{"formula": "GeSi₁₈Sn", "sg": "Cm, No. 8", "xc": "DFT (PBEsol)", "volume [Å³/atom]": 21}
{"formula": "dhcp Co", "case": "(0001) face, 9.9 Å film", "xc": "DFT (PBE)", "remark": "doubtful: it includes the strain energy of another functional's geometry", "surface energy [J/m2]": 2.1, "measured": "Co (Fm-3m): mean surface energy = 1.95 J/m² (solid at melting point)"}
{"formula": "NiPtSi₂", "sg": "Pmn2₁, No. 31", "case": "Fe-on-Ni substitution (Fe_Ni), 1 in 8", "xc": "DFT-LDA", "lattice constant a [Å]": 3.465, "lattice constant b [Å]": 5.278, "lattice constant c [Å]": 5.745, "mean distance from the doped site to its 10 nearest neighbours [Å]": 2.521, "change in volume per atom [%]": -0.293}
{"formula": "ThNi", "sg": "Pnma", "case": "(100) surface, 20.8 Å film", "xc": "r2SCAN meta-GGA", "work function [eV]": 2.6}
{"formula": "Al₂Cu", "sg": "Pmmm, No. 47", "xc": "r2SCAN+D4", "density of states within about 0.4 eV of the Fermi level [states/eV per atom]": 0.312}
{"formula": "HfSi₄Ti", "sg": "F222, No. 22", "xc": "r2SCAN meta-GGA", "energy of formation [eV/atom]": -0.5}
{"formula": "Ge₂Si₄Ta₃", "sg": "C222, No. 21", "case": "(001) face, 19.9 Å film", "xc": "DFT (PBEsol)", "density of states within about 0.2 eV of the Fermi level [states/eV per atom]": 0.531}
{"formula": "ScGaAl2N4", "sg": "Pm", "case": "neutral N vacancy (next to 1 Al, 1 Ga and 2 Sc), under +3% of biaxial strain in the (010) plane ({11-20} on the underlying hexagonal axes), 32-atom cell, from the pure elements", "xc": "r2SCAN meta-GGA", "remark": "doubtful: it includes the strain energy of another functional's geometry", "defect formation energy [eV]": 4.0}